First-principles data

a dielectric-dependent hybrid with spin–orbit coupling run on NaSbO3/NaTa0.5Nb0.5O3 on NaTa0.5Nb0.5O3(001) finished: VBO (NaSbO₃ − NaTa₀.₅Nb₀.₅O₃) = -0.528 eV, computed band gap Eg of NaSbO₃ = 3.488 eV, computed band gap Eg of NaTa₀.₅Nb₀.₅O₃ = 3.959 eV
r2SCAN with HSE06 band edges run on largely disordered Hf3Au on amorphous Al2O3 with 2 O/nm² between them (remark: a learned potential made the glass; doubtful) finished: ΦBp = 4.742 eV
HSE06 with spin–orbit coupling run on InₓGa₁₋ₓP (x = 0.3125)/In₀.₆₂₅Ga₀.₃₇₅As₀.₇₅P₀.₂₅ heterojunction, pseudomorphic on AlP₀.₅₆₂₅Sb₀.₄₃₇₅(001) finished: CBO (In₀.₆₂₅Ga₀.₃₇₅As₀.₇₅P₀.₂₅ − In₀.₃₁₂₅Ga₀.₆₈₇₅P) = -0.558 eV, VBO (In₀.₃₁₂₅Ga₀.₆₈₇₅P − In₀.₆₂₅Ga₀.₃₇₅As₀.₇₅P₀.₂₅) = -0.266 eV, computed band gap Eg of In₀.₃₁₂₅Ga₀.₆₈₇₅P = 1.645 eV, computed band gap Eg of In₀.₆₂₅Ga₀.₃₇₅As₀.₇₅P₀.₂₅ = 0.821 eV
r2SCAN run on silicon incorporated on aluminum, gallium or indium sites at the interface between In₀.₅Al₀.₅P and the In₀.₅Ga₀.₅P(001) substrate, areal density 1.55 × 10¹⁴ cm⁻² finished: site energy w.r.t. the main interface site (substituting for In, 1st In₀.₅Al₀.₅P atomic layer) = 0.18 eV, substitutional impurity energy on the aluminum site in the bulk region of In₀.₅Al₀.₅P, referenced to the principal interface site = 0.34 eV, substitutional impurity energy on the indium site in the bulk region of In₀.₅Al₀.₅P, referenced to the principal interface site = 0.17 eV
r2SCAN+rVV10 with HSE06 band edges run on Pd(001) deposited on wurtzite-type GaN(10−10) finished: ΦBn = 1.76 eV [experiment: Pd on GaN: Schottky barrier for electrons = 0.92 eV (n-type)]
r2SCAN+rVV10 with HSE06 band edges run on film of orthorhombic KNbO₃(010) on tetragonal Cu₂S(100) finished: VBO (KNbO₃ − Cu₂S) = -2.38 eV, CBO (KNbO₃ − Cu₂S) = -0.41 eV
r2SCAN+rVV10 with HSE06 band edges run on monolayer WSSe (S side down) on Ti(11-20) (remark: the sheet didn't stay whole; this method failed a lab check: a barrier's change between two contacts, against spectra) finished: ΦBn = 0.849 eV, ΦBp = 1.081 eV
r2SCAN+rVV10 with HSE06 band edges run on film of zircon-type NbBO₄(110) on cubic BaO(100) finished: VBO (NbBO₄ − BaO) = -3.16 eV, CBO (NbBO₄ − BaO) = -2.08 eV
r2SCAN+rVV10 with HSE06 band edges run on C2/c ZrMo2O8(20-1) on R-3m CdCl2(0001) finished: VBO (ZrMo₂O₈ − CdCl₂) = -0.64 eV, CBO (ZrMo₂O₈ − CdCl₂) = -1.17 eV
r2SCAN run on largely disordered BaTi/amorphous Al₂O₃, with 2 interfacial O atoms per nm² (remark: a learned potential made the glass) finished: metal work function after separation from the dielectric = 2.491 eV, rigid work of separation = 3.187 J m⁻²
HSE06 with spin–orbit coupling run on Si₁₋ₓGeₓ (x = 0.96875)/ZnS₁₋ₓSeₓ (x = 0.625) heterojunction, pseudomorphic on Ge(110) finished: VBO (Si₀.₀₃₁₂₅Ge₀.₉₆₈₇₅ − ZnS₀.₃₇₅Se₀.₆₂₅) = 1.689 eV, computed band gap Eg of Si₀.₀₃₁₂₅Ge₀.₉₆₈₇₅ = 0.724 eV, computed band gap Eg of ZnS₀.₃₇₅Se₀.₆₂₅ = 2.409 eV
r2SCAN+rVV10 with HSE06 band edges run on film of zinc-blende AlSb(110) on chalcopyrite CuInTe₂(110) finished: VBO (AlSb − CuInTe₂) = -0.06 eV, CBO (AlSb − CuInTe₂) = 0.67 eV
r2SCAN+rVV10 run on Pd(001) deposited on spinel-type MgGa₂O₄(001) finished: metal–substrate distance = 2.22 angstrom
r2SCAN+rVV10 run on delafossite PtCoO₂(0001)/trigonal SiO₂(01-11) junction (remark: this method failed a lab check: work of separation) finished: work per unit area to separate the interface into two free surfaces = 2.32 J m⁻²
r2SCAN+rVV10 run on MoS₂ monolayer on a Nb(110) electrode finished: unrelaxed W_sep = 2.410 J m⁻², interlayer spacing at the contact = 1.971 angstrom, work function Φ of the contact = 4.684 eV, vacuum level with the sheet relative to that without it = 0.213 eV
r2SCAN run on La2Ni3 on Ga2AsSb(001) finished: interfacial energy = -1.87 J m⁻²
r2SCAN+rVV10 run on Ccce AuSn4(001) on P-4m2 InGaP2(100) [zincblende (110)] (remark: this method failed a lab check: work of separation) finished: work per unit area to separate the interface into two free surfaces = 0.94 J m⁻²
r2SCAN+rVV10 run on Cmc21 WP2(010) on P4/mbm Nb3Si2(100) finished: work per unit area to separate the interface into two free surfaces = 3.08 J m⁻², smallest cross-interface atomic separation = 2.26 angstrom, work function difference (WP₂ minus Nb₃Si₂) = 1.67 eV
r2SCAN run on crystalline Ir3W on amorphous Al2O3 with 7 O/nm² between them (remark: a learned potential made the glass; this method failed its lab check) finished: EWF = 6.316 eV
r2SCAN+rVV10 run on NiAl(110) on ZrN(001) (rock salt structure) finished: reversible work per unit area to separate the interface into two free surfaces = 2.35 J m⁻², work of adhesion Wad (at most 2γ_metal) = 2.35 J m⁻², θc = 80 deg, metal–substrate distance = 2.39 angstrom
r2SCAN with HSE06 band edges run on interface between Al and O-terminated diamond(111) (remark: this method failed its lab check) finished: ΦBn = 2.33 eV, ΦBp = 2.96 eV
r2SCAN+rVV10 with HSE06 band edges run on bcc Nb(100)/cubic SrS(100) stack (remark: this method failed a lab check: a barrier's change between two metals on one substrate) finished: ΦBn = 0.30 eV, ΦBp = 3.11 eV
r2SCAN+rVV10 with HSE06 band edges run on Cd(0001) deposited on Sr-terminated orthorhombic perovskite-type SrSnO₃(010) finished: ΦBn = 0.60 eV
HSE06 with spin–orbit coupling run on Cd0.125Mg0.875Se/CdS0.9375Se0.0625 on InP(001) finished: CBO (CdS₀.₉₃₇₅Se₀.₀₆₂₅ − Cd₀.₁₂₅Mg₀.₈₇₅Se) = -0.996 eV, VBO (Cd₀.₁₂₅Mg₀.₈₇₅Se − CdS₀.₉₃₇₅Se₀.₀₆₂₅) = -0.120 eV, computed band gap Eg of Cd₀.₁₂₅Mg₀.₈₇₅Se = 3.148 eV, computed band gap Eg of CdS₀.₉₃₇₅Se₀.₀₆₂₅ = 2.033 eV